Simulation summary

1. LaYCu₂O₂Te₂ (P4mm), neutral Cu-on-Y antisite, 32-atom cell: vdW-DF-cx (remark: doubtful) total spin magnetic moment of the cell 0.313 μB, maximum local spin moment 0.156 μB
2. Ga6As5Sb (P3m1), neutral Ga vacancy (site 2 of 6), 36-atom cell: DFT (PBEsol) (remark: doubtful: the moment doesn't fit the electron count, so bands are partly filled on this k-mesh) total spin magnetic moment of the cell 0.555 μB, maximum local spin moment 0.054 μB
3. CaZnSbH (R3m), S substituting for Sb, 1 in 8: HSE06 hybrid DFT (remark: doubtful: it includes the strain energy of another functional's geometry) energy of substitution 0.0 eV
4. (100) Y₂Ag₂Sn surface (P4/mbm), 15.2 Å film: DFT (PBEsol) E_vac − E_F 3.3 eV
5. Ta₂Mo₂CN₃ (P3m1): r2SCAN meta-GGA formation energy from the elements -0.7 eV/atom
6. Mg6LaIn2 (P4/mmm), Cd substituting for In, 1 in 8: PET-OMat-S (machine-learned potential) energy of substitution 0.2 eV
7. Ga₂GeBi (I-42d): r2SCAN meta-GGA a-axis lattice constant 6.014 angstrom, lattice parameter c 12.00 angstrom, density ρ 6.443 g/cm3, ⟨d_NN⟩ 2.537 angstrom, shortest interatomic distance 2.464 angstrom
8. Hf₄P₅ (I4/m): TPSS formation energy from the elements -1.1 eV/atom
9. (010) Ag₃SF₂ surface (Immm), 9.8 Å film: HSE06 hybrid DFT N(E) within ~0.2 eV of E_F 0.213 states/eV per atom
10. CsTlO₂ (R-3m), neutral Tl-on-Cs antisite, 28-atom cell, from the pure elements: r2SCAN meta-GGA formation energy E_f 1.1 eV
11. RbKCaH4 (I4mm), neutral K vacancy, 35-atom cell, from the pure elements: PET-OMat-S (machine-learned potential) formation energy E_f 2.2 eV
12. KSrNb₂O₆ (Cmmm), O-site S (site 2 of 2), 1 in 18: HSEsol N(E) within ~0.4 eV of E_F 0.150 states/eV per atom
13. MgCd₃O₄ (Cmmm), neutral missing Cd atom (site 1 of 2), 32-atom cell, from the pure elements: HSE06 hybrid DFT (remark: doubtful: it includes the strain energy of another functional's geometry) formation energy E_f 4.6 eV
14. Hf₅Zr₂C₇ (I4/mmm): PET-OMat-S (machine-learned potential) formation energy from the elements -1.0 eV/atom
15. CaZnIn₄ (Cmcm): HISS (remark: doubtful) N(E) within ~0.4 eV of E_F 0.309 states/eV per atom
16. Ga₂Al₃P₅ (Cm): MN15-L median energy of optical excitations 5.407 eV
17. AgCr₄AlS₈ (F-43m), neutral Ag interstitial, 28-atom cell: DFT (PBEsol) (remark: not the ground state; doubtful: the moment doesn't fit the electron count, so bands are partly filled on this k-mesh) theoretical E_LUMO − E_HOMO 0.000 eV
18. Ti₂In₅ (P4/mbm), In-site Pd (site 2 of 2), 1 in 20: DFT (PBEsol) N(E) within ~0.4 eV of E_F 0.726 states/eV per atom
19. Sr₂SnO₄ (Pbam), neutral Sr interstitial, 28-atom cell, from the pure elements: vdW-DF3-opt2 (remark: doubtful: it includes the strain energy of another functional's geometry) formation energy E_f 3.0 eV
20. CoPt3Cu2 (Pmm2): DFT (PBEsol) a-axis lattice constant 2.678 angstrom, cell length b 3.703 angstrom, lattice parameter c 8.041 angstrom, density ρ 16.06 g/cm3, ⟨d_NN⟩ 2.533 angstrom, shortest interatomic distance 2.493 angstrom
21. Ni₃Cu₅In₄ (P-3m1): PET-OMat-S (machine-learned potential) bulk modulus K 115 GPa
22. SrRhNiGa₂ (I-4m2), Rh-site Pt, 1 in 5: DFT (PBEsol) N(E) within ~0.4 eV of E_F 0.445 states/eV per atom
23. (100) Pd₂Te₂SeS surface (P2₁), 18.3 Å film: DFT (PBEsol) E_vac − E_F 4.8 eV
24. (11-20) HfZr₂TiN₄ surface (P3m1), 4.6 Å film: MS1 E_vac − E_F 3.6 eV
25. In₆As₅Sb (P-4m2): DFT-LDA formation energy from the elements -0.2 eV/atom
26. Ca₂LaYIr₂Zn₂ (C2): HSEsol+SOC N(E) within ~0.4 eV of E_F 0.519 states/eV per atom
27. Au₃Ag₁₂In (P4/mmm), neutral missing Au atom (site 1 of 2), 32-atom cell, from the pure elements: r2SCAN meta-GGA formation energy E_f 1.1 eV
28. Y₂FeAl₂Ga₄ (I4/mmm): DFT-LDA (remark: doubtful: it includes the strain energy of another functional's geometry) ΔH_mix relative to Y₂FeGa₆ (Fm-3m) and Y₂FeAl₆ (Fm-3m) 3.922 meV atom⁻¹
29. corundum-type In₂O₃ (R-3c), In-site Au, 25% Au: N12 theoretical E_LUMO − E_HOMO 0.203 eV
30. RaMoF₆ (R-3m): DFT-LDA maximum local spin moment 1.661 μB
31. Cs₄IrS₂O₂ (P-1): SevenNet-0 (machine-learned potential) formation energy from the elements -1.0 eV/atom
32. tetragonal zircon BiVO4 (I41/amd), Ru substituting for Bi, 1 in 6: HSE06 hybrid DFT a-axis lattice constant 7.257 angstrom, lattice parameter c 6.363 angstrom, average bond length at the dopant site (8 nearest neighbors) 2.358 angstrom, lattice volume change on a per-atom basis -2.158 %